| Formula | Space group | Case | Theory | Remark | Result |
|---|---|---|---|---|---|
| AgAl2AsTe2 | I-4m2, tetragonal | - | PBEsol | doubtful | reciprocal of the direction-averaged inverse hole effective mass 0.222 m_0 |
| LuCoIrGe2 | I-4m2 | +1.5% biaxial strain in the (001) plane, other dimensions held | rev-vdW-DF2 | - | calculated bandgap energy 0.00 eV |
| MnCo5Pt2 | I4/mmm, tetragonal | - | MS-B86bl | - | magnetization M 1.70 μB/atom |
| BaAgGa3 | I-4m2, tetragonal | - | PBEsol | - | heat of formation -0.41 eV per atom |